Task: estimate the HSE06 result for HfZrSn (P31m, no. 157).
Answer: density of states within about 0.4 eV of the Fermi level 0.422 states/eV per atom